Simulation summary

When a Fe-for-Hf substitution in monoclinic HfO₂ (charge 0, spin 2, about C1 symmetry, nucleus: O with 1 Fe at 2.06 Å and 3 Hf at 2.17 to 2.42 Å, 2.06 Å from the atom with the most spin) is calculated with r²SCAN on HSE06 geometries (remark: the ground state is unsure; in a test radical the isotropic part was over 25% off the all-electron value), the isotropic ¹⁷O hyperfine coupling a is -5.63 MHz and the axial ¹⁷O hyperfine coupling b (A∥ = a + 2b) is 1.34 MHz. When a Ge-for-Si substitution complexed with a B-for-Si substitution in alpha-quartz SiO₂ (charge +1, spin 1, about C1 symmetry, nucleus: O with 1 B at 1.41 Å and 1 Si at 1.66 Å, 2.2 Å from the atom with the most spin) is calculated with PBEsol on HSE06 geometries (remark: HSE06, which gave the structure, may spread the hole too far), the isotropic ¹⁷O hyperfine coupling a is -16.9 MHz, the axial ¹⁷O hyperfine coupling b (A∥ = a + 2b) is -20.5 MHz, the quadrupole coupling eQVzz/h of ¹⁷O is 4.95 MHz and the net spin on the atom (in its Voronoi cell) is 0.309 electrons. When a vacancy on the Al sublattice in theta-Al₂O₃ in C2/m, monoclinic (charge 0, spin 3/2, on the Al site with 4 O at a mean 1.77 Å, about C2 symmetry, nucleus: O with 3 Al at 1.75 to 1.85 Å, 2.7 Å from the atom with the most spin, mean of 2 alike) is calculated with DFT-HSE06 (remark: the ground state is unsure), the isotropic ¹⁷O hyperfine coupling a is -1.63 MHz, the axial ¹⁷O hyperfine coupling b (A∥ = a + 2b) is -1.18 MHz, the quadrupole coupling eQVzz/h of ¹⁷O is 3.68 MHz, the field-gradient asymmetry η is 0.30, the net spin on the atom (in its Voronoi cell) is 0.020 electrons and the net s spin on the atom (in its PAW sphere) is 0.001 electrons. We ran r²SCAN on HSE06 geometries on interstitial O in InGaZnO₄ in P2/m, monoclinic (Ga and Zn ordered in rows, charge +1, spin 1/2, about Cs symmetry, nucleus: O with 1 O at 1.31 Å and 2 In at 2.27 Å, part of the defect, 1.31 Å from the atom with the most spin) (remark: the state is in doubt; in a test radical the isotropic part was over 25% off the all-electron value) and found that its isotropic ¹⁷O hyperfine coupling a is -55.4 MHz and its axial ¹⁷O hyperfine coupling b (A∥ = a + 2b) is -73.0 MHz.